First-principles data

Q: What does DFT (PBEsol) give for GaAlNAs in Cm (Cm order with 50% unlike pairs)?
A: The formation energy is -0.5 eV/atom.

Q: What does DFT (PBE) give for Hf2SSe2Te in P3m1 (P3m1 atomic arrangement with 30% mixed pairs)?
A: The density of states within about 0.4 eV of the Fermi level is 0.155 states/eV per atom.

Q: What does DFT (PBE) give for HfZr4N5 in R-3m (+1.5% uniaxial strain along [0001]) (remark: doubtful)?
A: The energy relative to the unstrained cell is 2.458 meV/atom.

Q: What does LDA (VWN) give for RePt3S6Se2 in P2/m?
A: The magnetic moment is 0.1 μB/atom.

Task: estimate the DFT-LDA result for a sheet of VReTe4.
Answer: electron effective mass 0.89 m_e

Task: estimate the rev-vdW-DF2 result for ScGe2SbTe5 in P3m1.
Answer: volume 29 Å³/atom

Task: estimate the PBE+D3(BJ) result for Cs3SbAsI9 in P3m1.
Answer: calculated smallest direct gap 1.416 eV

Task: estimate the r2SCAN meta-GGA result for MnFe2Pd3 in P2/m (keeping the MnFe2Ni3 lattice).
Answer: density of states within about 0.2 eV of the Fermi level 0.407 states/eV per atom, spin polarisation near the Fermi level -45.22 % and largest spin moment on one atom 3.687 μB